Calculated properties

## amorphous oxide with a metal composition of In:Ga:Zn = 5:1:6, O atom (of a hydroxyl; neighbours Zn at 2.05 Å (which has 4 O), In at 2.15 Å (4 O), Zn at 2.24 Å (5 O); H at 0.974 Å; 0.97 Å from the defect) at interstitial H (charge -1; as a hydroxyl; nearest metals Zn at 2.4 Å, Zn at 2.5 Å, In at 2.5 Å, Zn at 2.5 Å and In at 2.9 Å)
HSE06 ΔSCF on r²SCAN geometries results
remark: a learned potential made the glass; metals trap two of the electrons, and in HSE06 such forms are almost never as stable as charge +1; includes a lasting rearrangement of the glass; without the cell's charged background, about 0.2 eV higher per unit of positive charge
O 1s BE shift vs. mean O BE of the defect-free film: 2.04 eV

## carbon-doped oxide (SiCOH) with one CH3 for every three Si (amorphous Si30C10O55H30 model), one N2 molecule, guest at the saddle point, in the migration bottleneck of one glass model, centred 2.17 Å from the nearest atom before gas insertion, tightest contact N to H 2.44 Å
r²SCAN+rVV10 results
remark: the glass is a bond-switching model; what the saddle joins is unconfirmed; the barrier is only a lower bound for its path
maximum guest harmonic frequency in the frozen-host approximation: 2490 cm-1
2nd highest harmonic eigenfrequency of the guest with the glass immobilised: 230 cm-1
rigid-host harmonic frequency ω of guest mode 3 (in descending order of frequency): 200 cm-1
rigid-host harmonic frequency ω of guest mode 4 (in descending order of frequency): 160 cm-1
rigid-host harmonic frequency ω of guest mode 5 (in descending order of frequency): 150 cm-1